Simulation summary

In$_{3}$Sn (I4/mmm) / PET-OMAD-S (machine-learned potential) (remark: doubtful: the cell and its end members may not have kept one structure) / energy of mixing from In and Sn in the I4/mmm structure: 4.415 meV/atom
InSn (P4/mmm) / PBE (remark: doubtful: the cell and its end members may not have kept one structure) / energy of mixing from In and Sn in the I4/mmm structure: 2.945 meV/atom